| crystal | case | method | remark | decades of uptake selectivity, oxidised Cu over SiO₂, at 250 °C | decades of uptake selectivity, oxidised Cu over SiO₂, at 400 °C | decades of uptake selectivity, oxidised Cu over SiO₂, at 550 °C |
|---|---|---|---|---|---|---|
| Cu₂O(100) (native Cu oxide model, 5.6 bridging OH/nm²) vs. a-SiO₂ (4.1 OH/nm²) | initial uptake of MoCl5 after the inhibitor ethanol (100 Pa; a layer with a one-molecule gap in each cell wherever it stays), precursor pressure at the surface 10 Pa | transition-state theory on HSE06-D3(BJ)//r2SCAN+rVV10 (no better than guessing on published processes) | r2SCAN+rVV10 missed its lab check on sticking probabilities; first steps on ideal surfaces, not a film's selectivity; one patch of a glass that a learned potential made; the slab has a lower form; this approach missed its lab check on selectivity; uptake on oxidised Cu is rough | 0.3 | 1.0 | 1.4 |